| Crystal | Symmetry | System | Method | Remark | Result |
|---|---|---|---|---|---|
| Gd,F-codoped polar orthorhombic Hf0.5Zr0.5O2 (Pca2₁) with Gd on 6.25% of cation sites and F on 3.12% of anion sites | - | stress-free, one quasi-random Hf15Zr15Gd2O62F2 cell, uniform polarization reversal through the tetragonal structure | DFT-PBEsol | not checked against measurements | polarisation switching barrier 56.3 meV per formula unit; ΔE(reversed − initial), same dopant site occupancy 12.6 meV per formula unit; spontaneous polarization Ps (half the switched charge along c) 50.5 μC/cm2 |
| amorphous Si3N4 with surface densities of 4.3 NH2 and 4.3 NH per nm² | - | reaction [C2H3O2]* + Hf(OtBu)4 → OtBu* + [C2H3O2]Hf(OtBu)3 (Hf(OtBu)4 = tetrakis(tert-butoxo)hafnium) at a full inhibitor layer of acetic acid (bound by AcOH + NH2* → C2H3O2* + NH3; 4.3 per nm²), less one molecule per cell,, 1.16 nm² cell, gas at 10 Pa | transition-state theory on r2SCAN+rVV10 | not checked against measurements; an unconfirmed saddle; crowded by its periodic images; its edge-sharing tetrahedra may be unusually reactive; one patch of a glass that a learned potential made; the slab has a lower form; with estimated vibrations | log10 of the site-normalised net rate (s⁻¹) at 150 °C, parallel reactions not considered -31.5; log10 of the site-normalised net rate (s⁻¹) at 250 °C, parallel reactions not considered -27.0; log10 of the site-normalised net rate (s⁻¹) at 350 °C, parallel reactions not considered -23.9 |
| SiOCH, modeled as methylated amorphous SiO2 with 2.8 Si-CH3 and 1.4 OH per nm² | - | reaction O-H* + GeH4 → O-GeH3* + H2, 1.45 nm² cell | r2SCAN+rVV10 | this method missed its lab check on barriers; one patch of a glass that a learned potential made; the slab may have a lower form | reaction barrier from the adsorbed state 2.03 eV; saddle-point energy relative to the isolated reactants 1.73 eV |
| oxygen incorporated substitutionally at one lattice site 4.0 Å into ferromagnetic nickel from its (111) surface | - | O relaxes off the site | BEEF-vdW on rescaled rev-vdW-DF2 geometries | the same calculation in rev-vdW-DF2 missed its lab check on pure metals | E_sub (O vs. H2O(g) − H2(g), Ni vs. FM solid Ni) 3.09 eV |
| low-density a-InGaZnO4 containing one V_O, ρ = 4.75 g cm⁻³ | - | 168-atom sample no. 4 | DFT-HSE06 | a learned potential made the glass; not checked against measurements; the RPA puts such levels lower in energy; corrected for the glass's own relaxation | (+2/0) charge transition level below the conduction band minimum, between the most stable site of each charge state 0.14 eV |
| substitutional Sn at the Pt site 1.0 Å below the Si-terminated PtSi(011) surface | - | axes b < a < c, Sn relaxes off the site | rev-vdW-DF2 | this method missed its lab check on pure metals | substitution energy referenced to solid α-Sn and solid Pt 1.03 eV |
| reaction SiH2Cl2* → SiH2Cl* + Cl* on Co/Si-terminated CoSi(100) precovered with 8.5 Cl per nm² | - | 1.17 nm² cell | optB88-vdW//rev-vdW-DF2 | the same calculation in rev-vdW-DF2 missed its lab check on clean surfaces' barriers; the layer rearranges into a higher form than its reference, and a lower one may exist | ETS relative to the gas-phase reactant 2.89 eV |
| a-Ga-Zn-O (cation ratio Ga:Zn = 5:1) | - | O atom (bonded to 2 Ga and 1 Zn; 3.32 Å from the defect) (the higher in coupling of 2 such) at an O vacancy holding one H (charge -1; as H on metal; the missing O was bonded to 3 Ga; nearest metals Ga at 1.3 Å, Ga at 2.0 Å, Ga at 2.4 Å, Ga at 3.0 Å and Ga at 3.5 Å) | LAK on r2SCAN geometries | such values missed their lab check; a learned potential made the glass; metals trap two of the electrons, and in HSE06 such forms are almost never as stable as charge +1 | ¹⁷O quadrupolar coupling constant C_Q 5.08 MHz |
| rhenium atom replacing zirconium in a free-standing 1T-ZrSe2 monolayer | - | - | r2SCAN+rVV10 | such values missed their lab check | ε(0/-1) − Ev 0.85 eV; Ec − ε(0/-1) 0.00 eV; position of the 0/-1 defect transition level relative to E_vac -5.14 eV; ε(-1/-2) − Ev 1.17 eV; Ec − ε(-1/-2) -0.33 eV; position of the -1/-2 defect transition level relative to E_vac -4.81 eV |
| Cu2Cd Laves phase | P63/mmc | - | r2SCAN with spin–orbit coupling | not checked against measurements | total EPC strength λ 0.290; transport electron-phonon coupling constant λtr along a 0.289; λtr along the c axis 0.296; ω_log 12.0 meV |
| hydrogenated amorphous silicon, with 10% H (modelled as H12Si108) | - | reaction Si-H + HF → Si-F + H2 of one molecule with one Si-H bond, at one 1.49 Å bond picked for a low transition state, with the attacked Si bonded to H at 1.49, H at 1.49, Si at 2.30 and Si at 2.30 Å, and the leaving H to Si at 1.49 Å, the 1st of 2 such, at the transition state | r2SCAN+rVV10 | a learned potential made the glass; other bonds change too; the highest of 2 saddles | Bader atomic charge Q of the attacked silicon centre 0.55 e; partial charge (Bader) on the leaving H -0.48 e; AIM charge on the fluorine atom from the reactant molecule -0.84 e; Bader effective charge of the H atom that undergoes transfer 0.41 e |
| O-loss channel forming CoH2⁻ in DEA to gaseous Co(O)H2 | - | - | ωB97M-V//ωB97X-D3(BJ) | not checked against measurements; unsure, as CCSD(T) disagrees; the double hybrid and the other functionals disagree; a species has a lower, rearranged form; the neutral has a lower form | thermochemical threshold at 0 K 1.22 eV |
| rutile TiO2 supercell (16 formula units) with 1 Ca substituting for Ti and 2 F for O | - | lowest arrangement found, stress-free, space group P1 | r2SCAN+rVV10 | not checked against measurements; the rutile cell can't hold a distortion that may lower it | O character of the VBM 0.97; normalized projection of the CBM onto Ti atoms 0.97 |
| alpha-germanium telluride | R3m, #160 | Mn interstitial defect (Mn_i), with the pure elements as reservoirs | r2SCAN+rVV10 with HSE06 band edges | a lower state may be missing; not checked against measurements | midgap formation energy 0.81 eV; energetically most favorable charge state, Fermi level halfway between VBM and CBM 1 e |
| reaction SiH2SiH2* → 2 SiH2* on Ni-terminated δ-Ni2Si(100) (axes b < a < c) | - | - | r2SCAN+rVV10//rev-vdW-DF2 | the same calculation in rev-vdW-DF2 missed its lab check | activation energy from the adsorbed reactant 0.48 eV |
| cleavage of chlorine from surface-bound Ta(CH3)3Cl, with Ta(CH3)3 and Cl both staying adsorbed, on Al3Ta(110) terminated by aluminum | - | - | optB88-vdW//rev-vdW-DF2 | this method puts whole depositions too far uphill | ΔE_rxn (species adsorbed separately) 0.30 eV |
| La-doped rutile TiO2 with 2 La replacing Ti and 1 O vacancy per 8 formula units | - | lowest arrangement found, (001) film at +2% biaxial strain, space group P1, the ideal rutile cell's axes a ≤ b | DFT-PBEsol | the same calculation in r2SCAN+rVV10 missed its lab check; the rutile cell is partly reconstructed; the cell is polar, so this may be a frozen ferroelectric's response; r2SCAN+rVV10 missed a lab check of how strain shifts anatase's soft mode; undoped rutile TiO2 comes out much too soft | ω_soft (E ∥ a) 172 1/cm; frequency of the soft mode polarized along b 196 1/cm; frequency of the soft mode polarized along c 196 1/cm; soft-mode fraction of the ionic dielectric constant along a 0.10; relative contribution of the soft mode to the lattice dielectric constant along b 0.10; fraction of the c-axis ionic permittivity due to the soft mode 0.11 |
| unimolecular gas-phase decomposition of RhH(CO)2 to RhH(CO) + CO | - | - | ωB97M-V//ωB97X-D3(BJ) | not checked against measurements | bond dissociation energy at 0 K 1.52 eV |
| Ba-doped monoclinic HfO2 (P21/c) with Ba on 3.12% of cation sites and charge-compensating vacancies on 1.56% of O sites | - | clamped to the polar phase's (001) plane at -2% biaxial strain, in its own lowest orientation, one quasi-random Hf31BaO63 cell | DFT-r2SCAN | not checked against measurements | shortest pseudocubic lattice parameter 4.932 Å; middle pseudocubic lattice parameter 5.164 Å; max(apc, bpc, cpc) 5.367 Å |
| 4H-SiC (P63mc) doped with bismuth to 3.0×10²¹ cm⁻³ (6.25% of the silicon sites) | - | periodic array of neutral dopants, site beside 4 C (quasi-cubic), at the undoped r2SCAN lattice, site symmetry 3m, no spin-orbit coupling | HSE06 on r2SCAN geometries | not checked against measurements; another form is close in energy, and other methods may prefer it | ΔE_VBM (doped minus undoped, host cores aligned) -0.044 eV; unfolded weight at the valence band edge Ev 86 %; projection of the VBM state onto Bi 6.6 % |
| zincblende GeSi | - | Br-on-Ge substitution (Br_Ge), ordered model, charge +1, no free-carrier scattering, 1e20 defects/cm³, 300 K, relaxation-time approximation | r2SCAN + T-matrix and Boltzmann transport | this method missed its lab check on dopants that give free carriers; rough, as its electronic state depends on the k-points; the real, disordered material conducts heat much less well; rough, as an atom is too loosely held to be harmonic | cut-off frequency below which phonon modes account for 50% of the lattice heat conduction 1.2 THz; MFP at the 50% point of the phonon thermal conductivity accumulation function 640 nm |
| aqueous-phase Si–Br bond cleavage by H2O in a Si(SiH3)3–Br cluster representing silicon after halogen etching | - | 3 further explicit waters, in pure water, an alternative to the lowest path found, direct path with no adduct | r2SCAN-D4/SMD//B3LYP-D4 | this method missed its lab check; rough, as a constrained structure stands in for a saddle | Gibbs energy of activation at 25 °C taken as the largest increase from the reactants or any preceding minimum 32.4 kJ mol⁻¹ |
| the gas-phase dissociative electron attachment e⁻ + SiMe2(vinyl) → SiMe2 + C2H3⁻ | - | - | r2SCAN-D4//ωB97X-D3(BJ) | not checked against measurements | thermochemical threshold at 0 K 2.79 eV |
| the gas-phase ion-pair formation e⁻ + ZrEtCl3 → ZrEtCl2⁺ + Cl⁻ + e⁻ | - | - | CCSD(T)//ωB97X-D3(BJ) | not checked against measurements | thermochemical threshold at 0 K 8.37 eV |
| freestanding (110)-oriented tetragonal Hf0.5Zr0.5O2 (P42/nmc) thin film with a thickness of 7 cation layers | - | indexed on a 3.6 × 3.6 × 5.2 Å cell, Hf and Zr in alternate planes, bare | one-shot HSE06 on r2SCAN+rVV10 orbitals and geometries | not checked against measurements; the film left that phase as it relaxed, and what it became depends on the search | surface excess energy per unit area relative to the parent crystal, averaged over both sides 1.108 J/m^2; energy measured from that of the bulk P21/c monoclinic structure 384.9 meV per cation |
| cubic zinc sulfide (ZnS) | F-43m, #216 | 1/6[11-2](111) slip, in the glide set | DFT-r2SCAN | not checked against measurements | unstable stacking energy, atoms relaxed only perpendicular to the fault plane 775 mJ/m²; normalized displacement at the GSFE curve maximum, with atoms relaxed only normal to the fault plane 0.5; theoretical shear strength from the maximum slope of the γ-surface slip path, with relaxation only perpendicular to the slip plane 11.75 GPa; γ-surface energy at the full slip vector, atoms relaxed only perpendicular to the slip plane 12.3 mJ/m² |
| the gas-phase dissociation Pd(CO)2 → Pd(CO) + CO | - | - | B2GP-PLYP-D3(BJ)//ωB97X-D3(BJ) | not checked against measurements | bond dissociation energy at 0 K 1.52 eV |
| gaseous GaHCl | - | name: chlorohydridogallium | binary-encounter-Bethe (BEB) theory on Hartree-Fock orbitals with an ωB97M-V threshold | not checked against measurements | rate coefficient for ionization by electron impact (Maxwell–Boltzmann distribution, k_BT_e = 2 eV) 2.6e-16 m³/s; rate coefficient for ionization by electron impact (Maxwell–Boltzmann distribution, k_BT_e = 3 eV) 1.9e-15 m³/s; rate coefficient for ionization by electron impact (Maxwell–Boltzmann distribution, k_BT_e = 5 eV) 1.1e-14 m³/s; rate coefficient for ionization by electron impact (Maxwell–Boltzmann distribution, k_BT_e = 10 eV) 5.3e-14 m³/s |
| Pca2₁ Hf0.5Zr0.5O2 with 6.25% Y on cation sites, compensated by vacancies on 1.56% of O sites | - | stress-free, one quasi-random Hf15Zr15Y2O63 cell | DFT-r2SCAN | not checked against measurements | B_VRH 207 GPa; isotropic aggregate shear modulus, (GV + GR)/2 103 GPa |
| gallium phosphide (GaP) | - | Ru-on-Ga substitution (Ru_Ga), net spin 2 μB at charge -1 and 3 μB at charge -2 | DD-r2SCAN | the spin is unsure | ΔQ (-1/-2) 1.86 amu^½ Å; maximum atomic displacement between charge states -1 and -2 0.11 Å |
| Al(CH3)3 adsorbate on the aluminum-terminated (001) face of θ-CuAl2 | - | - | rev-vdW-DF2 | - | shortest bond between an Al atom of the adsorbate and an Al atom of the surface 2.70 Å; nearest surface Al distance from adsorbate C 2.20 Å; max. Al-C bond length (adsorbate) 2.19 Å |
| silicon (Si) | - | B–Fe complex (B_Si–Fe_i), charge +1, spin 2, about Cs symmetry | r2SCAN on HSE06 geometries | - | summed spin population Σρ(B) 0.08 electrons; summed spin population Σρ(Fe) 2.69 electrons; summed spin population Σρ(Si) 1.23 electrons |